Computed values

| Compound | Symmetry | System | Functional | Density of states within about 0.4 eV of the Fermi energy [states/eV per atom] | Total energy per atom referenced to zero strain [meV atom⁻¹] | Mean in-plane stress σ_∥ (positive = tensile) [GPa] |
|---|---|---|---|---|---|---|
| La2IrO5 | I4/m, no. 87 | (100)-plane biaxial strain: -1.6% | DFT (r2SCAN) | 0.579 | 5.939 | -4.036 |